Computed values

Crystal & Symmetry & Case & Theory & Result \\
\hline
ordered Cd$_{0.5}$Hg$_{0.5}$Te & No. 160 & ε_[1-100] = -1%, uniaxial & Stillinger-Weber (force field) & strain-induced change in total energy 0.497 meV/atom; applied uniaxial stress (σ > 0 for tension) -0.468 GPa \\
ordered ScTa$_{0.5}$Nb$_{0.5}$O$_4$ & No. 3 & ε_[001] = -2.25%, uniaxial & PBE & strain-induced change in total energy 3.907 meV/atom; applied uniaxial stress (σ > 0 for tension) -4.647 GPa \\
trigonal tellurium & - & biaxial ε$_∥$ = -0.75%, (11-20) plane & LDA & strain-induced change in total energy 0.977 meV/atom; mean in-plane stress σ$_∥$ (positive = tensile) -0.695 GPa \\
ordered Sn$_{0.25}$Si$_{0.25}$Ge$_{0.5}$ & No. 156 & biaxial ε$_∥$ = -0.8%, (0001) plane & GFN1-xTB (tight binding) & strain-induced change in total energy 1.273 meV/atom; mean in-plane stress σ$_∥$ (positive = tensile) -0.972 GPa \\
Ti2Ni2AlSb & R3m & +1.6% biaxial strain in the (0001) plane & PBEsol & strain-induced change in total energy 6.313 meV/atom; mean in-plane stress σ$_∥$ (positive = tensile) 4.117 GPa \\
MoP & P-6m2 & +2.4% biaxial strain in the (0001) plane & SevenNet-l3i5 (machine-learned potential) & strain-induced change in total energy 14.44 meV/atom; mean in-plane stress σ$_∥$ (positive = tensile) 6.492 GPa \\
Hf2Zr2Se4Te3S & - & sheet, +2% uniaxial strain along a shortest lattice vector, other dimensions held & CHGNet 0.3.0 (machine-learned potential) & strain-induced change in total energy 0.959 meV/atom; uniaxial stress (tension positive) 0.378 N/m \\
ordered MoS$_{0.5}$SeTe$_{0.5}$ & No. 156 & biaxial ε$_∥$ = +1%, (0001) plane & MACE-MPA-0+D3(BJ) (machine-learned potential) & strain-induced change in total energy 2.275 meV/atom; mean in-plane stress σ$_∥$ (positive = tensile) 1.712 GPa \\